Computed values

Crystal	Symmetry	System	Functional	Remark	Surface formation energy [J m-2]
(010)-oriented NbVO<sub>5</sub> surface	P2<sub>1</sub>/m, #11	3.7 Å film	r2SCAN	-	0.58
(010)-oriented InGa<sub>3</sub>N<sub>3</sub>As surface	Cm, #8	8.7 Å film	r2SCAN+D4	-	0.65
(110)-oriented MnAlSi surface	I4mm, #107	6.4 Å film	rVV10	-	1.91
(11-20)-oriented ordered SnS<sub>0.2</sub>Te<sub>0.8</sub> surface	R-3m, #166	8.8 Å film	LDA	doubtful: it includes the strain energy of another functional's geometry	0.36
Y4N2S2Se	C2/m	(010) surface, 7.6 Å film	HISS	doubtful: it includes the strain energy of another functional's geometry	1.21
(010)-oriented RhPtGe<sub>2</sub> surface	Pmn2<sub>1</sub>, #31	5.5 Å film	LDA	doubtful: it includes the strain energy of another functional's geometry	2.17
(10-10)-oriented NaGeP surface	P6<sub>3</sub>mc, #186	12.5 Å film	SevenNet-l3i5 (machine-learned potential)	-	0.63
(010)-oriented Ru<sub>2</sub>Si surface	Pnma, #62	8.0 Å film	HSE06	doubtful: it includes the strain energy of another functional's geometry	2.47
(110)-oriented Rb<sub>4</sub>HfTe<sub>4</sub> surface	I-42m, #121	15.7 Å film	r2SCAN	-	0.21
TiAgAl2	I-4m2	(100) surface, 3.9 Å film	MACE-MPA-0 (machine-learned potential)	-	1.42
CoIn2	Fddd	(100) surface, 5.2 Å film	HISS	doubtful: it includes the strain energy of another functional's geometry	-0.21
(10-10)-oriented CaAs surface	P-62m, #189	11.3 Å film	r2SCAN	-	0.97
(101)-oriented Ti<sub>3</sub>Ru<sub>2</sub>Pt surface	P4/mmm, #123	5.9 Å film	MACE-MPA-0 (machine-learned potential)	-	2.28
(001)-oriented CoVO<sub>4</sub> surface	C2/m, #12	17.8 Å film	PET-OMat-S (machine-learned potential)	-	0.46
(100)-oriented PdNiAu<sub>6</sub> surface	I4/mmm, #139	4.0 Å film	r2SCAN	doubtful	1.22
(110)-oriented LaYPdCu surface	F-43m, #216	5.0 Å film	PBEsol	-	0.86
(11-20)-oriented Ga<sub>4</sub>AlP<sub>3</sub>As<sub>2</sub> surface	R3m, #160	5.9 Å film	HSE06	-	0.84
(11-20)-oriented Sc<sub>4</sub>Au<sub>2</sub>AgGa surface	R-3m, #166	11.9 Å film	r2SCAN	-	1.22
(110)-oriented CaC2-type cerium dicarbide surface	-	10.5 Å film	r2SCAN+D4	-	0.93
quaternary Heusler CrFeCoGe	F-43m	(110) surface, 8.0 Å film	SevenNet-0 (machine-learned potential)	-	1.67
(110)-oriented manganese metal surface	Pm-3n, #223	8.5 Å film	MEAM (force field)	-	1.42
(001)-oriented PdCuSn surface	I4/mmm, #139	6.8 Å film	r2SCAN	-	0.76
(10-10)-oriented ZrCuAl surface	P-62m, #189	17.0 Å film	HSEsol	doubtful: it includes the strain energy of another functional's geometry	2.34
YbFe2	P63/mmc	(10-10) surface, 4.3 Å film	PET-OMat-S (machine-learned potential)	-	1.26